DFT results

We ran PET-MAD-S 1.6 (machine-learned potential) on LaPdAuGe₂ [P4/nmm] and found that its C44 is 46.00 GPa, its Poisson's ratio (Voigt–Reuss–Hill average) is 0.342, its speed of sound (longitudinal, polycrystalline) is 3.888 km s⁻¹, its transverse sound velocity v_t of the polycrystalline aggregate is 1.903 km s⁻¹ and its elastic Debye temperature θ_D is 234.3 K. We ran PET-OMat-S (machine-learned potential) on CoPtNi2Al4 [P4mm] and found that its C44 is 106.2 GPa, its Poisson's ratio (Voigt–Reuss–Hill average) is 0.335, its speed of sound (longitudinal, polycrystalline) is 5.622 km s⁻¹, its transverse sound velocity v_t of the polycrystalline aggregate is 2.801 km s⁻¹ and its elastic Debye temperature θ_D is 402.2 K. We ran PET-OMat-S (machine-learned potential) on IrRhNi₂Al₄ [P4/mmm] and found that its C44 is 115.0 GPa, its Poisson's ratio (Voigt–Reuss–Hill average) is 0.308, its speed of sound (longitudinal, polycrystalline) is 5.848 km s⁻¹, its transverse sound velocity v_t of the polycrystalline aggregate is 3.079 km s⁻¹ and its elastic Debye temperature θ_D is 437.5 K. We ran SevenNet-0 (machine-learned potential) on ScPd₂In₇ [I4/mmm] and found that its C44 is 7.09 GPa, its Poisson's ratio (Voigt–Reuss–Hill average) is 0.436, its speed of sound (longitudinal, polycrystalline) is 3.100 km s⁻¹, its transverse sound velocity v_t of the polycrystalline aggregate is 1.046 km s⁻¹ and its elastic Debye temperature θ_D is 124.7 K. We ran MACE-MPA-0 (machine-learned potential) on SrIn₂Ge₂O₈ [P3̄] and found that its C44 is 15.21 GPa, its largest normal-mode wavenumber at the simulation cell's Brillouin-zone center is 885.5 1/cm, its Poisson's ratio (Voigt–Reuss–Hill average) is 0.367, its speed of sound (longitudinal, polycrystalline) is 4.793 km s⁻¹, its transverse sound velocity v_t of the polycrystalline aggregate is 2.199 km s⁻¹ and its elastic Debye temperature θ_D is 283.8 K. When Sc₄ZrRh₅ [P4/mmm] is calculated with PET-OMat-S (machine-learned potential), the C44 is 52.97 GPa, the Poisson's ratio (Voigt–Reuss–Hill average) is 0.325, the speed of sound (longitudinal, polycrystalline) is 5.241 km s⁻¹, the transverse sound velocity v_t of the polycrystalline aggregate is 2.666 km s⁻¹ and the elastic Debye temperature θ_D is 345.1 K. When Cs2NaMnH6 [P-3m1] is calculated with MACE-MPA-0 (machine-learned potential), the C44 is 4.38 GPa, the Poisson's ratio (Voigt–Reuss–Hill average) is 0.314, the speed of sound (longitudinal, polycrystalline) is 3.340 km s⁻¹, the transverse sound velocity v_t of the polycrystalline aggregate is 1.738 km s⁻¹ and the elastic Debye temperature θ_D is 217.6 K. When Cd₅SeTe₄ [I4̄m2] is calculated with MACE-MPA-0 (machine-learned potential), the C44 is 17.64 GPa, the Poisson's ratio (Voigt–Reuss–Hill average) is 0.343, the speed of sound (longitudinal, polycrystalline) is 3.041 km s⁻¹, the transverse sound velocity v_t of the polycrystalline aggregate is 1.488 km s⁻¹ and the elastic Debye temperature θ_D is 151.5 K.